Compound & Symmetry & System & Functional & Remark & Result \\
\hline
olivine-type Mg$_{2}$SiSe$_{4}$ & - & Mg-site Al, site 4a at 0 0 0, in the growth that favours it most & r2SCAN with HSE06 band edges & further charges may be stable & defect formation energy at the valence band maximum (q = +1) -0.96 eV; defect formation energy at the valence band maximum (q = -1) 4.73 eV; defect formation energy at the valence band maximum (q = -2) 8.18 eV; defect formation energy at the valence band maximum (q = -3) 11.54 eV \\
AgGaSeS(0 1 1) surface & I2$_{1}$2$_{1}$2$_{1}$, #24 & S termination above Ga, from the bulk band edges & r2SCAN & - & ionization energy 6.00 eV \\
Sr$_{4}$SeS$_{3}$ & C2/m, #12 & vacant Se site, in the growth that favours it most & r2SCAN+rVV10 with HSE06 band edges & further charges may be stable & defect formation energy at mid-gap -0.67 eV \\
3R-AgGaO$_{2}$ & - & Ga self-interstitial & HSE06 & further charges may be stable & ε(+3/+2) − E$_{v}$ 0.25 eV; E$_{c}$ − ε(+3/+2) 1.77 eV; ε(+2/+1) − E$_{v}$ 0.77 eV; E$_{c}$ − ε(+2/+1) 1.25 eV; ε(+1/0) − E$_{v}$ 1.98 eV; donor ionization energy (+1/0) 0.04 eV \\
cubic HfW$_{2}$O$_{8}$ & - & H interstitial & r2SCAN with HSE06 band edges & - & full width at half maximum of the emission band at 300 K for hole capture at charge 0 0.69 eV \\
filled skutterudite LaRu4As12 & Im-3 & (211) surface, ending in Ru (out of LaRu2) over As & r2SCAN & - & electron work function 4.53 eV \\
NiAs-type TiSb & P63/mmc & (10-10) surface, ending in Sb over 2 Ti & r2SCAN & - & mean of the two principal surface stresses (tension positive) 1.0 N/m \\
YbC2 & I4/mmm & (101) surface, ending in half a plane of Yb over C & r2SCAN & - & mean of the two principal surface stresses (tension positive) -0.2 N/m \\